First-principles data

Formula & Space group & Functional & Result \\
\hline
La$_{2}$Y$_{2}$Mg & No. 12 & r2SCAN meta-GGA & field gradient Vzz (Mg) -1.30 ×10²¹ V/m²; field gradient's asymmetry (Mg) 0.92; quadrupole coupling size (Mg) 6.25 MHz; highest NQR line (Mg) 1.68 MHz \\
Er2Pd2In & P4/mbm & r2SCAN meta-GGA & states at the Fermi level per eV per atom of its element (Er 5d) 0.55; states at the Fermi level per eV per atom of its element (Pd 4d) 0.11; states at the Fermi level per eV per atom of its element (In 5s) 0.035; states at the Fermi level per eV per atom of its element (In 5p) 0.55 \\
TlPbCuBr$_{4}$ & No. 11 & r2SCAN+rVV10 & electrons per atom (filled shells, Cu 3d) 9.8; band centre from the valence band top (filled shells, Cu 3d) -0.73 eV; electrons per atom (filled shells, Br 4p) 5.4; band centre from the valence band top (filled shells, Br 4p) -3.11 eV \\
Sc2MgRh4Al & P4/mmm & r2SCAN meta-GGA & states at the Fermi level 0.30 per eV per atom \\